| crystal | system | theory | remark | E_HOMO of the reacted slab (E_vac = 0, any gas product removed) [eV] | vacuum-aligned lowest unoccupied level of the product slab, free of gaseous products [eV] | change in perpendicular dipole moment per cell from the starting surface to the end of the step (positive towards the vacuum, any evolved gas removed) [e Å] |
|---|---|---|---|---|---|---|
| amorphous SiO₂ with a surface OH density of 4.1 nm⁻² | etch step (*O)Si(OH)3 + H2O(g) + H2O(g) → *OH + H2O(g) + Si(OH)4(g) (H2O breaking the last Si-O back bond, with a second H2O as the proton's relay; once the site has reacted with 2 H2O), initial coordination shell of the reacting Si: 4 O at 1.61, 1.61, 1.63 and 1.65 Å, scissile bond 1.63 Å, supercell area 1.45 nm² | r2SCAN+rVV10 | one patch of a glass that a learned potential made; one site of one small amorphous model; the surface is metastable, as it has a lower form | -7.95 | -1.51 | 0.19 |